Calculated properties

orthorhombic Cs3InI4 in Cmmm; r2SCAN+rVV10; conduction-band effective mass along c: 0.33 m0; electron effective mass along a: 0.70 m0; electron effective mass along the b axis: 6.9 m0
monoclinic LaMoN3 in Pm; r²SCAN; electron effective mass along the b axis: 0.28 m0; effective mass of electrons at an angle of 4° to [101]: 0.43 m0; effective mass of electrons at an angle of 6° to [10−1]: 1.6 m0
orthorhombic C8H12B2N4O5 in P21212; r2SCAN+rVV10; conduction-band effective mass along c: 1.8 m0; electron effective mass along a: 5.0 m0
monoclinic LiTlHPO3 in C2; r2SCAN+rVV10; electron effective mass at 2° from the normal to the ab plane: 0.91 m0; effective mass of electrons at an angle of 2° to the crystallographic a axis: 5.1 m0; electron effective mass along the b axis: 7.3 m0
C10H6BrN3S in P-1; r2SCAN+rVV10; effective mass of electrons at an angle of 15° to [10−1]: 2.6 m0; effective mass of electrons at an angle of 21° to [1−10]: 4.6 m0; effective mass of electrons at an angle of 15° to [111]: 23 m0
monoclinic Ag2PbSiF8 in P2/m; r²SCAN; electron effective mass at 12° from the normal to the bc plane: 0.63 m0; effective electron mass at 12° to the c direction: 0.77 m0; electron effective mass along the b axis: 1.8 m0
monoclinic Na2CaHfS4 in P2/m; r²SCAN; electron effective mass along the b axis: 0.28 m0; effective mass of electrons at an angle of 2° to [101]: 1.0 m0; effective electron mass m*_e (∥ [10−1]): 7.1 m0
rhombohedral Na4H3Cl in R-3m; r²SCAN; electron effective mass in the ab plane: 0.47 m0; conduction-band effective mass along c: 0.93 m0